Calculated properties

Compound	System	Method	Remark	net areal density of Ni atoms added per cycle at 400 °C [atoms/nm²]	net areal density of Si atoms added per cycle at 400 °C [atoms/nm²]
thermal atomic layer deposition of NiSi on NiSi(010) (Ni/Si-terminated, axes b < a < c), first dose NiCl2, second dose Si3H8	doses: 10 Pa for 2 s then 100 Pa for 10 s, with 5 s purges	a mean-field microkinetic model on rev-vdW-DF2 (worse than guessing on published processes)	this model missed its lab check; growth may be false or begin too cold, as the functionals may put it too far downhill; growth from the precursor alone may be false; some by-products' volatility is assumed; saturation is unsure, as dense layers rebuild the surface; unlimited, CVD-like growth from an endless supply of gas, off the film's composition; the amount may depend on the film's assumed reach	55	110